Simulation summary

| Compound | Symmetry | System | Theory | Remark | Result |
|---|---|---|---|---|---|
| monoclinic hafnia | P2_1/c | H_i-V_O | HSE | at or just beyond a band edge in HSE06 | E(−2/−3) - E_VBM 5.75 eV; E_CBM - E(−2/−3) -0.06 eV |
| wurtzite aluminum nitride | - | N_i-S_N | r²SCAN | S_N–N_i(+4) has rearranged away from the named sites; S_N–N_i(+4) may not be converged; the host may rearrange around S_N–N_i(+2) | E(+4/+2) - E_VBM 0.02 eV |
| alpha-Al2O3 | R-3c | Cl on O's site | HSE | the host may rearrange around Cl_O(-1) | E(+1/−1) - E_VBM 7.79 eV; E_CBM - E(+1/−1) 0.32 eV |
| Hf3Ba2O8 | C2/m | Ba_i center | HSE | further charges may be stable | E(+2/+1) - E_VBM 4.93 eV; E_CBM - E(+2/+1) 0.77 eV |
| tetragonal magnesium fluoride | - | Mg_i center | DD-RSH-CAM | further charges may be stable | E(+2/0) - E_VBM 11.47 eV; E_CBM - E(+2/0) 2.76 eV |
| GaMg2SbN4 | Pmn2_1 | W_Sb center | HSE | - | E(+1/0) - E_VBM 2.61 eV; E_CBM - E(+1/0) 0.03 eV |
| PdLaSbO6 | P312 | Fe_Sb center | HSE | further charges may be stable | E(+1/0) - E_VBM 0.43 eV; E_CBM - E(+1/0) 3.12 eV; E(0/−2) - E_VBM 1.78 eV; E_CBM - E(0/−2) 1.77 eV |
| Al2Ru | Fddd | C_Al center | r2SCAN with HSE06 band edges | further charges may be stable | E(−1/−2) - E_VBM 0.37 eV; E_CBM - E(−1/−2) 0.22 eV |